Relaxed structures from a DFT study of Ru substituting for W at the coincidence interface of tetragonal WSi2(110) with Ti-terminated TiN(111)

They can include metastable forms and reference structures, such as a clean host or a free molecule. Learned potentials proposed many of the starting structures, and made any amorphous part.

A periodic cell (N27RuSi48Ti36W23), relaxed in r2SCAN with the first 30 atoms held:
135
Lattice="9.0291 0 0 4.4596 7.8509 0 1.1133 0.648 23.2139" pbc="T T T"
N 1.393 0.815 18.825
N 4.409 0.815 18.827
N 7.416 0.819 18.832
N 2.883 3.438 18.827
N 5.902 3.44 18.822
N 8.902 3.415 18.766
N 4.371 6.05 18.832
N 7.362 6.061 18.766
N 10.405 6.061 18.758
Ti 8.887 5.177 19.726
Ti 10.403 2.574 19.937
Ti 7.372 7.781 19.937
Ti 4.415 2.574 20.029
Ti 7.415 2.587 19.98
Ti 5.908 5.177 19.98
Ti 11.872 5.18 19.973
Ti 10.364 7.771 19.973
Ti 13.375 7.789 20.056
Si 8.938 2.495 22.19
Si 11.162 3.832 22.215
Si 6.611 3.853 22.22
Si 6.58 6.546 22.19
Si 11.195 6.52 22.194
Si 8.841 7.819 22.215
W 6.651 1.257 22.339
W 4.374 5.169 22.339
W 8.888 5.178 22.281
W 2.152 1.257 22.361
Si 4.374 2.55 22.499
Si 13.404 7.806 22.52
Si 6.667 1.261 1.338
W 8.914 2.57 1.345
Si 6.66 3.88 1.298
Si 11.164 3.877 1.339
Si 4.386 5.18 1.338
Si 8.892 5.179 1.294
W 6.634 6.488 1.345
Si 8.881 7.798 1.339
Si 2.139 1.249 1.395
W 4.417 2.575 1.372
W 11.132 6.483 1.376
Si 13.414 7.811 1.403
W 1.031 0.604 3.638
W 5.545 0.602 3.626
Si 3.293 1.92 3.633
Si 7.8 1.924 3.621
Si 5.524 3.219 3.629
Si 10.027 3.219 3.619
W 3.259 4.529 3.626
W 7.774 4.528 3.62
Si 5.522 5.838 3.621
Si 10.021 5.836 3.63
Si 7.748 7.134 3.619
Si 12.259 7.138 3.633
Si 2.15 1.254 5.891
Si 6.659 1.255 5.904
W 4.404 2.566 5.894
W 8.917 2.564 5.899
Si 6.659 3.879 5.883
Si 11.174 3.877 5.906
Si 4.377 5.174 5.905
Si 8.883 5.173 5.897
W 6.631 6.492 5.899
W 11.145 6.49 5.886
Si 8.887 7.805 5.906
Si 13.405 7.806 5.903
Si 10.039 5.846 8.142
Si 12.249 7.132 8.134
W 1.055 0.617 8.169
W 5.55 0.594 8.163
Si 3.276 1.909 8.165
Si 7.785 1.917 8.203
Si 5.529 3.221 8.162
Si 10.047 3.216 8.205
W 3.256 4.535 8.164
W 7.75 4.513 8.171
Si 5.51 5.827 8.203
Si 7.757 7.152 8.205
Ru 4.406 2.563 10.164
Si 13.37 7.783 10.235
Si 8.918 5.192 10.255
W 8.915 2.572 10.416
W 6.638 6.486 10.416
W 11.138 6.485 10.4
Si 2.117 1.235 10.58
Si 6.668 1.228 10.573
Si 6.634 3.864 10.565
Si 11.224 3.866 10.563
Si 4.36 5.192 10.574
Si 8.903 7.849 10.561
Ti 8.875 5.172 12.724
Ti 13.403 7.808 12.701
Ti 4.395 2.569 12.774
Ti 7.406 2.562 12.786
Ti 10.415 2.556 12.789
Ti 5.882 5.184 12.786
Ti 11.91 5.193 12.813
Ti 7.363 7.802 12.789
Ti 10.392 7.801 12.814
N 2.908 1.698 13.933
N 5.898 1.699 13.929
N 8.916 1.695 13.928
N 4.386 4.3 13.931
N 7.387 4.305 13.924
N 10.408 4.307 13.915
N 5.872 6.924 13.928
N 8.88 6.932 13.916
N 11.895 6.93 13.935
Ti 1.398 0.819 15.121
Ti 4.405 0.821 15.131
Ti 7.422 0.817 15.13
Ti 2.884 3.433 15.132
Ti 5.894 3.435 15.129
Ti 8.905 3.441 15.094
Ti 4.371 6.058 15.13
Ti 7.385 6.051 15.094
Ti 10.385 6.051 15.104
N 8.89 5.18 16.334
N 4.399 2.566 16.386
N 7.404 2.554 16.366
N 10.417 2.552 16.366
N 5.872 5.184 16.367
N 11.913 5.185 16.366
N 7.36 7.805 16.366
N 10.388 7.806 16.366
N 13.388 7.798 16.371
Ti 2.907 1.697 17.643
Ti 8.92 1.694 17.605
Ti 7.374 4.296 17.572
Ti 10.422 4.302 17.573
Ti 5.874 6.926 17.606
Ti 8.884 6.946 17.573
Ti 11.884 6.922 17.613
Ti 5.901 1.692 17.657
Ti 4.382 4.303 17.656

A periodic cell (N27RuSi48Ti36W23), relaxed in r2SCAN with the first 30 atoms held:
135
Lattice="9.0291 0 0 4.4596 7.8509 0 1.1133 0.648 23.2139" pbc="T T T"
N 1.393 0.815 18.825
N 4.409 0.815 18.827
N 7.416 0.819 18.832
N 2.883 3.438 18.827
N 5.902 3.44 18.822
N 8.902 3.415 18.766
N 4.371 6.05 18.832
N 7.362 6.061 18.766
N 10.405 6.061 18.758
Ti 8.887 5.177 19.726
Ti 10.403 2.574 19.937
Ti 7.372 7.781 19.937
Ti 4.415 2.574 20.029
Ti 7.415 2.587 19.98
Ti 5.908 5.177 19.98
Ti 11.872 5.18 19.973
Ti 10.364 7.771 19.973
Ti 13.375 7.789 20.056
Si 8.938 2.495 22.19
Si 11.162 3.832 22.215
Si 6.611 3.853 22.22
Si 6.58 6.546 22.19
Si 11.195 6.52 22.194
Si 8.841 7.819 22.215
W 6.651 1.257 22.339
W 4.374 5.169 22.339
W 8.888 5.178 22.281
W 2.152 1.257 22.361
Si 4.374 2.55 22.499
Si 13.404 7.806 22.52
Si 6.667 1.262 1.336
W 8.915 2.57 1.347
Si 6.66 3.881 1.295
Si 11.165 3.877 1.337
Si 4.386 5.18 1.336
Si 8.891 5.179 1.29
W 6.634 6.489 1.347
Si 8.882 7.799 1.337
Si 2.14 1.25 1.394
W 4.417 2.575 1.375
W 11.133 6.484 1.377
Si 13.415 7.813 1.401
W 1.033 0.605 3.638
W 5.546 0.604 3.629
Si 3.296 1.922 3.637
Si 7.801 1.925 3.617
Si 5.523 3.219 3.632
Si 10.028 3.219 3.615
W 3.26 4.53 3.629
W 7.774 4.529 3.621
Si 5.524 5.838 3.617
Si 10.022 5.837 3.623
Si 7.749 7.135 3.615
Si 12.259 7.139 3.626
Si 2.156 1.258 5.894
Si 6.656 1.259 5.901
W 4.406 2.568 5.908
W 8.919 2.566 5.899
Si 6.658 3.879 5.889
Si 11.181 3.875 5.903
Si 4.379 5.171 5.901
Si 8.882 5.173 5.879
W 6.633 6.493 5.899
W 11.146 6.491 5.889
Si 8.889 7.813 5.903
Si 13.41 7.809 5.887
Si 10.035 5.844 8.107
Si 12.257 7.138 8.1
W 1.038 0.608 8.155
W 5.547 0.604 8.188
Si 3.289 1.918 8.229
Si 7.792 1.916 8.185
Si 5.517 3.214 8.228
Si 10.043 3.22 8.185
W 3.262 4.53 8.188
W 7.771 4.526 8.161
Si 5.512 5.834 8.186
Si 7.757 7.148 8.185
Si 8.918 5.194 10.248
Ru 11.144 6.489 10.235
Si 13.384 7.794 10.222
W 8.917 2.573 10.388
W 6.639 6.487 10.388
Si 2.101 1.226 10.545
Si 6.717 1.182 10.545
W 4.398 2.563 10.454
Si 6.676 3.889 10.525
Si 11.151 3.927 10.519
Si 4.343 5.261 10.545
Si 8.919 7.761 10.519
Ti 8.853 5.158 12.714
Ti 13.421 7.817 12.68
Ti 7.381 2.561 12.754
Ti 10.456 2.575 12.755
Ti 5.868 5.162 12.754
Ti 11.917 5.151 12.792
Ti 7.399 7.828 12.755
Ti 10.359 7.827 12.791
Ti 4.401 2.568 13.011
N 8.92 1.695 13.9
N 7.387 4.305 13.92
N 10.399 4.306 13.912
N 5.875 6.928 13.9
N 8.876 6.923 13.911
N 11.9 6.932 13.871
N 2.88 1.681 13.975
N 5.927 1.675 13.958
N 4.379 4.336 13.959
Ti 1.401 0.821 15.12
Ti 7.406 0.809 15.124
Ti 8.91 3.436 15.075
Ti 4.356 6.047 15.124
Ti 7.384 6.059 15.075
Ti 10.386 6.05 15.077
Ti 4.406 0.801 15.161
Ti 2.868 3.442 15.162
Ti 5.911 3.445 15.162
N 8.887 5.178 16.326
N 7.414 2.547 16.363
N 10.405 2.548 16.366
N 4.4 2.566 16.409
N 5.872 5.195 16.363
N 11.909 5.197 16.365
N 7.35 7.797 16.366
N 10.396 7.795 16.364
N 13.388 7.797 16.365
Ti 2.906 1.696 17.648
Ti 8.917 1.694 17.605
Ti 7.374 4.297 17.571
Ti 10.422 4.304 17.567
Ti 5.872 6.924 17.605
Ti 8.885 6.944 17.568
Ti 11.886 6.922 17.614
Ti 5.902 1.691 17.659
Ti 4.382 4.304 17.659

A periodic cell (N27RuSi48Ti36W23), relaxed in r2SCAN with the first 30 atoms held:
135
Lattice="9.0291 0 0 4.4596 7.8509 0 1.1133 0.648 23.2139" pbc="T T T"
N 1.393 0.815 18.825
N 4.409 0.815 18.827
N 7.416 0.819 18.832
N 2.883 3.438 18.827
N 5.902 3.44 18.822
N 8.902 3.415 18.766
N 4.371 6.05 18.832
N 7.362 6.061 18.766
N 10.405 6.061 18.758
Ti 8.887 5.177 19.726
Ti 10.403 2.574 19.937
Ti 7.372 7.781 19.937
Ti 4.415 2.574 20.029
Ti 7.415 2.587 19.98
Ti 5.908 5.177 19.98
Ti 11.872 5.18 19.973
Ti 10.364 7.771 19.973
Ti 13.375 7.789 20.056
Si 8.938 2.495 22.19
Si 11.162 3.832 22.215
Si 6.611 3.853 22.22
Si 6.58 6.546 22.19
Si 11.195 6.52 22.194
Si 8.841 7.819 22.215
W 6.651 1.257 22.339
W 4.374 5.169 22.339
W 8.888 5.178 22.281
W 2.152 1.257 22.361
Si 4.374 2.55 22.499
Si 13.404 7.806 22.52
Si 6.666 1.262 1.336
W 8.914 2.57 1.347
Si 6.659 3.88 1.295
Si 11.164 3.877 1.337
Si 4.385 5.18 1.335
Si 8.891 5.179 1.291
W 6.634 6.488 1.346
Si 8.881 7.799 1.336
Si 2.139 1.249 1.394
W 4.416 2.575 1.375
W 11.133 6.484 1.377
Si 13.414 7.812 1.401
W 1.031 0.605 3.637
W 5.544 0.602 3.629
Si 3.295 1.922 3.635
Si 7.8 1.924 3.618
Si 5.521 3.218 3.631
Si 10.026 3.219 3.615
W 3.259 4.53 3.63
W 7.773 4.528 3.62
Si 5.522 5.838 3.615
Si 10.021 5.837 3.624
Si 7.747 7.134 3.613
Si 12.258 7.139 3.627
Si 2.154 1.26 5.891
Si 6.652 1.256 5.901
W 4.402 2.567 5.909
W 8.916 2.566 5.9
Si 6.654 3.876 5.884
Si 11.18 3.878 5.903
Si 4.374 5.17 5.9
Si 8.882 5.172 5.881
W 6.63 6.492 5.895
W 11.143 6.49 5.889
Si 8.889 7.813 5.902
Si 13.405 7.808 5.889
W 1.042 0.608 8.145
W 7.759 4.525 8.146
Si 10.035 5.845 8.128
Si 12.248 7.135 8.118
W 5.525 0.601 8.199
Si 3.28 1.915 8.233
Si 7.789 1.918 8.183
Si 5.52 3.218 8.228
Si 10.04 3.218 8.184
W 3.278 4.533 8.202
Si 5.51 5.836 8.162
Si 7.752 7.147 8.16
Si 8.915 5.191 10.23
Si 13.359 7.802 10.203
Ru 6.633 6.492 10.286
W 4.403 2.565 10.448
W 8.913 2.574 10.391
W 11.133 6.488 10.367
Si 2.083 1.2 10.541
Si 6.681 3.916 10.511
Si 11.157 3.911 10.536
Si 8.897 7.769 10.531
Si 6.701 1.202 10.557
Si 4.357 5.257 10.558
Ti 8.893 5.162 12.702
Ti 13.387 7.814 12.669
Ti 7.371 2.578 12.751
Ti 10.44 2.556 12.759
Ti 5.868 5.142 12.765
Ti 11.911 5.174 12.8
Ti 7.395 7.838 12.768
Ti 10.37 7.818 12.797
Ti 4.402 2.568 13.008
N 8.917 1.694 13.899
N 7.391 4.305 13.915
N 10.404 4.306 13.916
N 5.872 6.927 13.864
N 8.882 6.926 13.91
N 11.896 6.931 13.908
N 2.883 1.675 13.964
N 5.928 1.683 13.97
N 4.388 4.333 13.96
Ti 1.41 0.808 15.115
Ti 7.42 0.818 15.126
Ti 8.903 3.44 15.073
Ti 4.381 6.049 15.124
Ti 7.387 6.055 15.069
Ti 10.384 6.055 15.087
Ti 4.407 0.803 15.165
Ti 2.871 3.438 15.16
Ti 5.912 3.444 15.163
N 8.891 5.177 16.326
N 7.415 2.549 16.366
N 10.407 2.547 16.362
N 4.4 2.566 16.409
N 5.876 5.196 16.363
N 11.912 5.195 16.363
N 7.351 7.796 16.363
N 10.399 7.797 16.368
N 13.389 7.797 16.367
Ti 2.905 1.695 17.646
Ti 8.922 1.695 17.604
Ti 7.374 4.298 17.57
Ti 10.421 4.303 17.572
Ti 5.872 6.927 17.607
Ti 8.882 6.943 17.568
Ti 11.885 6.921 17.613
Ti 5.902 1.69 17.66
Ti 4.381 4.303 17.66

A periodic cell (N27RuSi48Ti36W23), relaxed in r2SCAN with the first 30 atoms held:
135
Lattice="9.0291 0 0 4.4596 7.8509 0 1.1133 0.648 23.2139" pbc="T T T"
N 1.393 0.815 18.825
N 4.409 0.815 18.827
N 7.416 0.819 18.832
N 2.883 3.438 18.827
N 5.902 3.44 18.822
N 8.902 3.415 18.766
N 4.371 6.05 18.832
N 7.362 6.061 18.766
N 10.405 6.061 18.758
Ti 8.887 5.177 19.726
Ti 10.403 2.574 19.937
Ti 7.372 7.781 19.937
Ti 4.415 2.574 20.029
Ti 7.415 2.587 19.98
Ti 5.908 5.177 19.98
Ti 11.872 5.18 19.973
Ti 10.364 7.771 19.973
Ti 13.375 7.789 20.056
Si 8.938 2.495 22.19
Si 11.162 3.832 22.215
Si 6.611 3.853 22.22
Si 6.58 6.546 22.19
Si 11.195 6.52 22.194
Si 8.841 7.819 22.215
W 6.651 1.257 22.339
W 4.374 5.169 22.339
W 8.888 5.178 22.281
W 2.152 1.257 22.361
Si 4.374 2.55 22.499
Si 13.404 7.806 22.52
Si 6.669 1.254 1.332
W 8.917 2.563 1.348
Si 6.663 3.873 1.292
Si 11.168 3.87 1.334
Si 4.389 5.173 1.333
Si 8.895 5.171 1.287
W 6.638 6.481 1.348
Si 8.886 7.792 1.333
Si 2.142 1.242 1.391
W 4.419 2.568 1.375
W 11.137 6.476 1.377
Si 13.419 7.805 1.398
W 1.039 0.591 3.637
W 5.552 0.588 3.628
Si 3.302 1.908 3.631
Si 7.809 1.911 3.611
Si 5.53 3.205 3.627
Si 10.033 3.205 3.611
W 3.267 4.516 3.633
W 7.779 4.514 3.62
Si 5.53 5.825 3.612
Si 10.028 5.821 3.618
Si 7.753 7.12 3.608
Si 12.267 7.125 3.621
Si 2.167 1.236 5.887
Si 6.668 1.238 5.882
W 4.421 2.535 5.916
W 8.921 2.543 5.901
Si 6.666 3.855 5.881
Si 11.19 3.856 5.9
Si 4.386 5.151 5.898
Si 8.89 5.158 5.878
W 6.646 6.477 5.9
W 11.149 6.479 5.892
Si 8.896 7.789 5.883
Si 13.414 7.791 5.886
W 1.055 0.59 8.139
Ru 5.552 0.58 8.094
W 7.772 4.499 8.142
Si 10.053 5.812 8.114
Si 12.267 7.104 8.108
Si 3.294 1.893 8.22
Si 7.803 1.897 8.178
Si 5.531 3.195 8.216
Si 10.056 3.196 8.18
W 3.278 4.496 8.171
Si 5.52 5.81 8.18
Si 7.761 7.125 8.176
Si 8.93 5.176 10.232
Si 13.382 7.766 10.206
W 11.138 6.488 10.327
W 4.449 2.481 10.407
W 8.923 2.55 10.377
W 6.653 6.468 10.376
Si 2.103 1.198 10.55
Si 6.691 3.867 10.525
Si 11.185 3.892 10.53
Si 4.356 5.223 10.55
Si 6.753 1.181 10.609
Si 8.906 7.734 10.565
Ti 8.862 5.19 12.704
Ti 13.392 7.824 12.671
Ti 7.384 2.575 12.778
Ti 10.44 2.567 12.766
Ti 5.872 5.168 12.763
Ti 11.908 5.182 12.799
Ti 7.38 7.827 12.778
Ti 10.359 7.835 12.8
Ti 4.39 2.585 12.975
N 8.915 1.705 13.906
N 7.385 4.315 13.922
N 10.397 4.317 13.908
N 5.867 6.933 13.902
N 8.875 6.936 13.925
N 11.888 6.94 13.903
N 2.88 1.694 13.971
N 5.914 1.699 13.965
N 4.38 4.339 13.96
Ti 1.396 0.829 15.123
Ti 7.41 0.825 15.132
Ti 8.904 3.449 15.08
Ti 4.365 6.058 15.127
Ti 7.382 6.06 15.081
Ti 10.379 6.06 15.089
Ti 4.399 0.815 15.16
Ti 2.867 3.45 15.159
Ti 5.901 3.456 15.159
N 8.887 5.184 16.328
N 4.397 2.572 16.406
N 7.41 2.555 16.366
N 10.406 2.554 16.366
N 5.87 5.2 16.368
N 11.908 5.201 16.366
N 7.35 7.804 16.368
N 10.392 7.804 16.368
N 13.385 7.803 16.368
Ti 2.905 1.698 17.648
Ti 8.918 1.696 17.607
Ti 7.373 4.299 17.573
Ti 10.42 4.304 17.571
Ti 5.871 6.928 17.607
Ti 8.883 6.947 17.573
Ti 11.885 6.925 17.613
Ti 5.902 1.693 17.661
Ti 4.381 4.306 17.661

A periodic cell (N27RuSi48Ti36W23), relaxed in r2SCAN with the first 30 atoms held:
135
Lattice="9.0291 0 0 4.4596 7.8509 0 1.1133 0.648 23.2139" pbc="T T T"
N 1.393 0.815 18.825
N 4.409 0.815 18.827
N 7.416 0.819 18.832
N 2.883 3.438 18.827
N 5.902 3.44 18.822
N 8.902 3.415 18.766
N 4.371 6.05 18.832
N 7.362 6.061 18.766
N 10.405 6.061 18.758
Ti 8.887 5.177 19.726
Ti 10.403 2.574 19.937
Ti 7.372 7.781 19.937
Ti 4.415 2.574 20.029
Ti 7.415 2.587 19.98
Ti 5.908 5.177 19.98
Ti 11.872 5.18 19.973
Ti 10.364 7.771 19.973
Ti 13.375 7.789 20.056
Si 8.938 2.495 22.19
Si 11.162 3.832 22.215
Si 6.611 3.853 22.22
Si 6.58 6.546 22.19
Si 11.195 6.52 22.194
Si 8.841 7.819 22.215
W 6.651 1.257 22.339
W 4.374 5.169 22.339
W 8.888 5.178 22.281
W 2.152 1.257 22.361
Si 4.374 2.55 22.499
Si 13.404 7.806 22.52
Si 6.667 1.261 1.333
W 8.915 2.569 1.349
Si 6.661 3.88 1.292
Si 11.165 3.877 1.334
Si 4.386 5.179 1.333
Si 8.89 5.178 1.288
W 6.634 6.488 1.348
Si 8.883 7.798 1.334
Si 2.139 1.248 1.393
W 4.417 2.574 1.376
W 11.133 6.483 1.378
Si 13.416 7.812 1.399
W 1.033 0.604 3.643
W 5.546 0.602 3.629
Si 3.297 1.921 3.633
Si 7.801 1.923 3.613
Si 5.521 3.216 3.627
Si 10.027 3.218 3.611
W 3.26 4.529 3.629
W 7.774 4.527 3.622
Si 5.523 5.837 3.613
Si 10.023 5.836 3.62
Si 7.749 7.133 3.611
Si 12.259 7.138 3.623
Si 2.156 1.256 5.892
Si 6.653 1.259 5.896
W 4.41 2.569 5.911
W 8.91 2.578 5.91
Si 6.651 3.873 5.872
Si 11.178 3.877 5.899
Si 4.38 5.166 5.896
Si 8.884 5.172 5.869
W 6.641 6.477 5.91
W 11.139 6.485 5.888
Si 8.891 7.807 5.899
Si 13.408 7.805 5.889
W 1.039 0.607 8.137
Ru 7.774 4.526 8.107
Si 10.052 5.852 8.118
Si 12.252 7.132 8.114
W 5.54 0.609 8.167
Si 3.282 1.912 8.225
Si 7.793 1.901 8.175
Si 5.519 3.213 8.227
Si 10.053 3.205 8.176
W 3.265 4.519 8.167
Si 5.501 5.839 8.175
Si 7.751 7.161 8.175
Si 8.893 5.178 10.203
Si 13.366 7.781 10.209
W 11.123 6.476 10.344
W 4.4 2.562 10.431
W 8.891 2.592 10.357
W 6.643 6.454 10.357
Si 2.075 1.211 10.54
Si 11.145 3.915 10.53
Si 8.906 7.758 10.529
Si 6.704 1.194 10.556
Si 6.66 3.879 10.585
Si 4.347 5.24 10.555
Ti 8.866 5.166 12.693
Ti 13.404 7.808 12.667
Ti 7.383 2.561 12.78
Ti 10.448 2.565 12.758
Ti 5.869 5.163 12.779
Ti 11.909 5.168 12.798
Ti 7.387 7.825 12.757
Ti 10.369 7.811 12.797
Ti 4.405 2.571 12.994
N 8.921 1.694 13.898
N 7.387 4.304 13.925
N 10.401 4.308 13.91
N 5.875 6.928 13.898
N 8.879 6.924 13.91
N 11.895 6.928 13.905
N 2.884 1.683 13.966
N 5.925 1.682 13.966
N 4.384 4.33 13.966
Ti 1.401 0.821 15.116
Ti 7.414 0.816 15.131
Ti 8.91 3.441 15.076
Ti 10.382 6.048 15.085
Ti 4.366 6.051 15.131
Ti 7.389 6.055 15.076
Ti 4.406 0.804 15.157
Ti 2.871 3.441 15.158
Ti 5.91 3.445 15.166
N 8.889 5.179 16.327
N 7.415 2.548 16.367
N 10.407 2.548 16.364
N 4.4 2.565 16.408
N 5.873 5.196 16.367
N 11.91 5.195 16.366
N 7.352 7.798 16.364
N 10.395 7.797 16.366
N 13.389 7.798 16.367
Ti 2.905 1.695 17.646
Ti 8.92 1.694 17.605
Ti 7.375 4.297 17.573
Ti 10.421 4.303 17.57
Ti 5.873 6.926 17.605
Ti 8.884 6.944 17.571
Ti 11.886 6.923 17.613
Ti 5.902 1.691 17.662
Ti 4.381 4.303 17.662

A periodic cell (N27RuSi48Ti36W23), relaxed in r2SCAN with the first 30 atoms held:
135
Lattice="9.0291 0 0 4.4596 7.8509 0 1.1133 0.648 23.2139" pbc="T T T"
N 1.393 0.815 18.825
N 4.409 0.815 18.827
N 7.416 0.819 18.832
N 2.883 3.438 18.827
N 5.902 3.44 18.822
N 8.902 3.415 18.766
N 4.371 6.05 18.832
N 7.362 6.061 18.766
N 10.405 6.061 18.758
Ti 8.887 5.177 19.726
Ti 10.403 2.574 19.937
Ti 7.372 7.781 19.937
Ti 4.415 2.574 20.029
Ti 7.415 2.587 19.98
Ti 5.908 5.177 19.98
Ti 11.872 5.18 19.973
Ti 10.364 7.771 19.973
Ti 13.375 7.789 20.056
Si 8.938 2.495 22.19
Si 11.162 3.832 22.215
Si 6.611 3.853 22.22
Si 6.58 6.546 22.19
Si 11.195 6.52 22.194
Si 8.841 7.819 22.215
W 6.651 1.257 22.339
W 4.374 5.169 22.339
W 8.888 5.178 22.281
W 2.152 1.257 22.361
Si 4.374 2.55 22.499
Si 13.404 7.806 22.52
Si 6.665 1.26 1.333
W 8.912 2.57 1.349
Si 6.659 3.879 1.293
Si 11.163 3.876 1.334
Si 4.384 5.179 1.333
Si 8.889 5.178 1.288
W 6.633 6.486 1.349
Si 8.88 7.798 1.334
Si 2.136 1.247 1.392
W 4.414 2.573 1.377
W 11.132 6.483 1.378
Si 13.415 7.812 1.399
W 1.03 0.602 3.638
W 5.542 0.6 3.63
Si 3.294 1.921 3.631
Si 7.798 1.922 3.614
Si 5.519 3.215 3.629
Si 10.024 3.217 3.611
W 3.256 4.527 3.63
W 7.77 4.526 3.629
Si 5.52 5.835 3.613
Si 10.018 5.834 3.62
Si 7.745 7.132 3.611
Si 12.255 7.136 3.623
Si 2.156 1.258 5.88
Si 6.652 1.251 5.897
W 8.922 2.546 5.912
W 4.394 2.56 5.91
Si 6.651 3.874 5.885
Si 11.177 3.868 5.898
Si 4.371 5.171 5.897
Si 8.878 5.17 5.881
W 6.619 6.504 5.912
W 11.147 6.491 5.889
Si 8.882 7.812 5.898
Si 13.402 7.803 5.878
Ru 1.026 0.6 8.109
W 7.759 4.519 8.14
Si 10.031 5.841 8.123
Si 12.228 7.12 8.111
W 5.534 0.608 8.167
Si 3.279 1.911 8.231
Si 7.772 1.924 8.177
Si 5.514 3.212 8.224
Si 10.034 3.229 8.175
W 3.259 4.516 8.168
Si 5.509 5.812 8.176
Si 7.761 7.134 8.175
Si 8.917 5.194 10.235
Si 13.393 7.799 10.175
W 11.148 6.492 10.344
W 8.934 2.549 10.356
W 4.392 2.559 10.435
W 6.626 6.514 10.356
Si 6.685 3.895 10.514
Si 11.158 3.91 10.53
Si 8.907 7.776 10.53
Si 2.099 1.226 10.61
Si 6.718 1.189 10.556
Si 4.349 5.258 10.555
Ti 8.874 5.17 12.699
Ti 13.411 7.812 12.657
Ti 7.381 2.568 12.754
Ti 10.448 2.567 12.781
Ti 5.874 5.158 12.754
Ti 11.918 5.174 12.799
Ti 7.388 7.825 12.78
Ti 10.379 7.816 12.798
Ti 4.402 2.569 12.999
N 8.919 1.696 13.896
N 7.39 4.306 13.915
N 10.407 4.314 13.914
N 5.875 6.925 13.896
N 8.886 6.926 13.914
N 11.903 6.933 13.902
N 2.885 1.684 13.977
N 5.929 1.684 13.962
N 4.389 4.333 13.962
Ti 1.402 0.821 15.123
Ti 7.419 0.821 15.127
Ti 8.909 3.442 15.074
Ti 4.374 6.052 15.127
Ti 7.389 6.055 15.075
Ti 10.387 6.051 15.087
Ti 4.408 0.806 15.163
Ti 2.874 3.442 15.163
Ti 5.912 3.447 15.157
N 8.89 5.179 16.326
N 10.408 2.55 16.366
N 4.402 2.567 16.408
N 7.416 2.551 16.365
N 5.876 5.195 16.365
N 11.913 5.198 16.367
N 7.353 7.798 16.366
N 10.399 7.799 16.367
N 13.389 7.798 16.368
Ti 2.906 1.696 17.649
Ti 8.92 1.694 17.606
Ti 7.375 4.297 17.57
Ti 10.422 4.303 17.571
Ti 5.873 6.926 17.605
Ti 8.885 6.944 17.572
Ti 11.887 6.923 17.613
Ti 5.903 1.691 17.66
Ti 4.382 4.304 17.661

A slab (N27RuSi48Ti36W23, net moment 5.3 μB), relaxed in r2SCAN with the first 30 atoms held:
135
Lattice="9.0291 0 0 4.4596 7.8509 0 0 0 33.88" pbc="T T F"
N 1.391 0.818 12.52
N 4.408 0.818 12.522
N 7.414 0.821 12.527
N 2.881 3.44 12.522
N 5.901 3.442 12.517
N 8.901 3.417 12.461
N 4.369 6.053 12.527
N 7.361 6.063 12.461
N 10.404 6.063 12.454
Ti 8.886 5.18 13.422
Ti 10.402 2.576 13.632
Ti 7.371 7.783 13.632
Ti 4.413 2.576 13.725
Ti 7.414 2.59 13.675
Ti 5.907 5.179 13.675
Ti 11.871 5.183 13.668
Ti 10.363 7.774 13.668
Ti 13.374 7.792 13.751
Si 8.937 2.497 15.885
Si 11.16 3.834 15.91
Si 6.61 3.855 15.916
Si 6.579 6.549 15.885
Si 11.193 6.523 15.89
Si 8.839 7.822 15.91
W 6.65 1.259 16.034
W 4.373 5.172 16.034
W 8.887 5.18 15.976
W 2.151 1.26 16.056
Si 4.372 2.553 16.194
Si 13.402 7.808 16.215
Ti 4.402 2.57 6.504
Ti 7.403 2.568 6.503
Ti 10.422 2.564 6.503
Ti 5.883 5.18 6.503
Ti 8.898 5.187 6.504
Ti 11.905 5.185 6.503
Ti 7.37 7.808 6.503
Ti 10.382 7.803 6.503
Ti 13.393 7.803 6.501
N 2.9 1.696 7.611
N 5.909 1.694 7.611
N 8.917 1.693 7.608
N 4.384 4.313 7.612
N 7.394 4.311 7.606
N 10.406 4.31 7.604
N 5.869 6.929 7.608
N 8.881 6.931 7.605
N 11.895 6.931 7.609
Ti 1.398 0.821 8.82
Ti 4.408 0.822 8.82
Ti 7.418 0.823 8.826
Ti 2.886 3.438 8.82
Ti 5.894 3.438 8.82
Ti 8.904 3.436 8.802
Ti 4.372 6.055 8.826
Ti 7.379 6.057 8.802
Ti 10.393 6.057 8.802
N 8.891 5.183 10.043
N 4.398 2.567 10.084
N 7.403 2.555 10.064
N 10.416 2.555 10.064
N 5.871 5.187 10.064
N 11.913 5.187 10.065
N 7.36 7.807 10.064
N 10.388 7.808 10.065
N 13.386 7.799 10.071
Ti 2.906 1.699 11.334
Ti 5.899 1.695 11.347
Ti 8.918 1.697 11.312
Ti 4.381 4.303 11.348
Ti 7.372 4.299 11.268
Ti 10.421 4.304 11.269
Ti 5.874 6.928 11.312
Ti 8.883 6.947 11.27
Ti 11.88 6.922 11.316
Si 5.532 0.597 18.247
Si 7.78 1.912 18.246
W 10.026 3.22 18.25
Si 3.245 4.527 18.247
Si 7.77 4.53 18.206
Si 5.499 5.832 18.246
Si 10.005 5.831 18.204
W 7.745 7.14 18.25
Si 1.035 0.61 18.313
Si 3.251 1.9 18.304
W 5.529 3.226 18.279
W 12.244 7.134 18.283
W 2.142 1.254 20.544
W 6.656 1.255 20.527
Si 4.401 2.57 20.542
Si 8.91 2.573 20.526
Si 6.638 3.872 20.537
Si 11.141 3.872 20.524
W 4.372 5.179 20.527
W 8.887 5.18 20.526
Si 6.631 6.488 20.526
Si 11.134 6.488 20.545
Si 8.863 7.786 20.524
Si 13.371 7.79 20.547
Si 1.021 0.602 22.816
Si 5.538 0.601 22.804
Si 3.26 1.905 22.812
Si 7.776 1.905 22.805
W 5.516 3.218 22.787
W 10.029 3.217 22.796
Si 3.251 4.53 22.804
Si 7.772 4.532 22.803
Si 5.49 5.832 22.805
Si 10.003 5.83 22.808
W 7.743 7.143 22.796
W 12.256 7.142 22.796
W 6.662 1.245 25.031
W 4.366 5.19 25.031
W 2.156 1.263 25.066
Si 4.394 2.566 25.062
Si 8.911 2.564 25.097
Si 6.635 3.87 25.061
Si 11.146 3.871 25.098
W 8.872 5.172 25.065
Si 6.623 6.494 25.097
Si 11.143 6.494 25.108
Si 8.864 7.792 25.098
Si 13.371 7.791 25.109
Ru 5.514 3.218 27.059
W 10.028 3.218 27.227
W 7.744 7.143 27.227
W 12.258 7.143 27.239
Si 1.055 0.623 27.419
Si 5.568 0.656 27.365
Si 3.243 1.896 27.393
Si 7.714 1.906 27.364
Si 3.314 4.53 27.365
Si 7.785 4.54 27.392
Si 5.46 5.779 27.364
Si 9.972 5.812 27.419
